Simulation summary

According to optB88-vdW, an ultrathin sheet of MoV2Te6 (C2/m) (number of layers: 2) has a work function φ of 4.82 eV.